First-principles data

According to rigid-ion Morse (force field), MgZnO2 (P-6m2) (remark: without LO-TO splitting) has a highest-frequency Γ mode without LO–TO splitting of 632 cm-1.

At the GGA-PBE level, Cd2SeTe (P3m1) (remark: without LO-TO splitting) shows a highest-frequency Γ mode without LO–TO splitting of 163 cm-1.

According to GGA-PBEsol, TiS (P-6m2) (+1% uniaxial strain along [0001]) (remark: without LO-TO splitting) has a highest-frequency Γ mode without LO–TO splitting of 383 cm-1.

According to GGA-PBE, Na3As (P6_3/mmc) (remark: without LO-TO splitting) has a highest-frequency Γ mode without LO–TO splitting of 215 cm-1.

At the SevenNet-l3i5 (machine-learned potential) level, InGaSb2 (P3m1) (remark: without LO-TO splitting) shows a highest-frequency Γ mode without LO–TO splitting of 177 cm-1.

At the rev-vdW-DF2 level, moncheite (PtTe2) (+3% axial strain in the [0001] direction) (remark: without LO-TO splitting) shows a highest-frequency Γ mode without LO–TO splitting of 165 cm-1.

According to LDA, SnZnSe2 (P-6m2) (remark: without LO-TO splitting) has a highest-frequency Γ mode without LO–TO splitting of 286 cm-1.

At the GGA-PBE level, a sheet of Mo2SSe3 (uniaxial strain of +1% parallel to the shortest primitive vector) (remark: without LO-TO splitting) shows a highest-frequency Γ mode without LO–TO splitting of 400 cm-1.

According to PET-OMat-S+D3(BJ) (machine-learned potential), AlB7As8 (Imm2) (remark: without LO-TO splitting) has a highest-frequency Γ mode without LO–TO splitting of 971 cm-1.

At the PET-OMat-S (machine-learned potential) level, cubic perovskite SrNbO3 (Pm-3m) (pressure: 5 GPa) (remark: without LO-TO splitting) shows a highest-frequency Γ mode without LO–TO splitting of 633 cm-1.

According to PET-OMAD-S (machine-learned potential), GaInAsBi (R3m) (on the lattice of GaInAsSb) (remark: without LO-TO splitting) has a highest-frequency Γ mode without LO–TO splitting of 245 cm-1.

According to GGA-PBEsol, Al3PBiSb (P3m1) (remark: without LO-TO splitting) has a highest-frequency Γ mode without LO–TO splitting of 416 cm-1.

According to LDA, HgZnTe2 (R3m) (remark: without LO-TO splitting) has a highest-frequency Γ mode without LO–TO splitting of 180 cm-1.

According to PET-OMAD-S (machine-learned potential), TiMoN2 (P-6m2) (remark: without LO-TO splitting) has a highest-frequency Γ mode without LO–TO splitting of 607 cm-1.

According to PET-OMat-S (machine-learned potential), SnPbSi (Cm) (remark: without LO-TO splitting) has a highest-frequency Γ mode without LO–TO splitting of 409 cm-1.

According to SevenNet-l3i5 (machine-learned potential), Pd2ScHg (Fm-3m) (lattice fixed to that of Pd2AuHg) (remark: without LO-TO splitting) has a highest-frequency Γ mode without LO–TO splitting of 170 cm-1.